Simulation summary

With r2SCAN meta-GGA, we obtain for a Li-on-B substitution in zinc-blende BP a Bader charge of the Li atom (defect charge +1) of 0.83 e, a Bader charge of the Li atom (defect charge -1) of 0.79 e and a Bader charge of the Li atom (defect charge -2) of 0.78 e.
Calculations on interstitial Li in rock-salt PbSe (space group Fm-3m) with r2SCAN+rVV10 yield a Bader charge of the Li atom (defect charge +1) of 0.87 e.